Calculated properties

According to DFT (LDA), monoclinic LiVTiSe4(010) (Cm) (3.5 Å film) has a magnetic moment per atom of 0.3 μ_B/atom.

According to DFT (r2SCAN), a slab model of the (001) surface of HfCrP (about 8 Å thick, with Nb for the outermost Hf) (remark: doubtful) has a magnetic moment per atom of 0.0 μ_B/atom.

According to DFT (r2SCAN), tetragonal CuC4N6 (P42/mnm) has a magnetic moment per atom of 0.1 μ_B/atom.

According to DFT (LDA), half-Heusler NiMnSb (F-43m) has a magnetic moment per atom of 1.3 μ_B/atom. Experimentally, NiMnSb (F-43m) has a saturation moment per atom of 1.3 μB (half-Heusler, approximate value).

At the DFT (r2SCAN) level, hexagonal Sc2Co3Si(10-10) (P63/mmc) (8.6 Å film) shows a magnetic moment per atom of 0.4 μ_B/atom.

At the DFT (r2SCAN) level, Mn2Pd3Au6 (C2/m) shows a magnetic moment per atom of 0.8 μ_B/atom.

At the DFT (r2SCAN) level, tetragonal Fe5Co3 (I4/mmm) shows a magnetic moment per atom of 2.4 μ_B/atom.

According to EV93, monoclinic MnAu2Ag6(001) (C2/m) (18.1 Å film) has a magnetic moment per atom of 0.5 μ_B/atom.

At the HISS level, a slab model of the (100) surface of Ru2Co3 (about 11 Å thick ({211} on the underlying cubic axes), with Cu for the outermost Ru) shows a magnetic moment per atom of 1.6 μ_B/atom.

According to hybrid DFT (HSE06), monoclinic Ba6Ni2S3O5 (C2) has a magnetic moment per atom of 0.2 μ_B/atom.

At the DFT (PBEsol) level, ScVAu4 (P4/mmm) shows a magnetic moment per atom of 0.2 μ_B/atom.

According to hybrid DFT (HSE06), tetragonal CoPtPdNi (I-4m2) has a magnetic moment per atom of 1.0 μ_B/atom.

According to PBEsol+U, MgZn2NiO4 (Cmmm) has a magnetic moment per atom of 0.2 μ_B/atom.

According to hybrid DFT (HSE06), monoclinic FeCo3Ni2 (C2/m) has a magnetic moment per atom of 1.7 μ_B/atom.

According to DFT (LDA), tetragonal MnFeSn4(100) (I422) (12.9 Å film) has a magnetic moment per atom of 0.6 μ_B/atom.

At the HSE12s level, monoclinic MoBr2Cl2 (C2/m) shows a magnetic moment per atom of 0.2 μ_B/atom.

According to OFR2, tetragonal PtPd4Ni4 (I4/mmm) has a magnetic moment per atom of 0.5 μ_B/atom.

At the DFT (r2SCAN) level, trigonal RbGeVCl6(11-20) (P312) (6.5 Å film) shows a magnetic moment per atom of 0.2 μ_B/atom.

According to DFT (LDA), cubic Ba2CaFeO6(110) (Fm-3m) (11.5 Å film) has a magnetic moment per atom of 0.4 μ_B/atom.

According to hybrid DFT (HSE06), tetragonal LaCr2SiGeC (P4mm) has a magnetic moment per atom of 0.6 μ_B/atom.

At the DFT (r2SCAN) level, rhombohedral Fe3Co3Ni(11-20) (R3m) (3.7 Å film) shows a magnetic moment per atom of 2.2 μ_B/atom.

According to hybrid DFT (HSE06), a slab model of the (110) surface of Rh5CoAl4 (about 8 Å thick) has a magnetic moment per atom of 0.3 μ_B/atom.

According to DFT (PBEsol), hexagonal NbCrSi(10-10) (P-62m) (5.7 Å film) has a magnetic moment per atom of 0.4 μ_B/atom.

At the DFT (r2SCAN) level, monoclinic Mn2CrCo6Ge3 (C2/m) shows a magnetic moment per atom of 1.2 μ_B/atom.